DFT results

Crystal & Symmetry & System & Theory & Remark & Result \\
\hline
HfO$_{6}$Sr$_{2}$Ti & Amm2 & +1.5% biaxial strain in the (100) plane & r²SCAN & - & volume 13.4 Å3/atom \\
cubic CsGeCl3 & Pm-3m & - & CHGNet 0.3.0 (machine-learned potential) & - & volume 30.7 Å3/atom \\
BiLiReSb & I4/mmm & - & MACE-MPA-0 (machine-learned potential) & - & lowest zone-center optical phonon frequency (negative if imaginary) -101.3 cm^-1 \\
Sr2HfNbO6 & I4/m & - & SevenNet-l3i5 (machine-learned potential) & without LO-TO splitting & top zone-centre optical mode 772 cm^-1 \\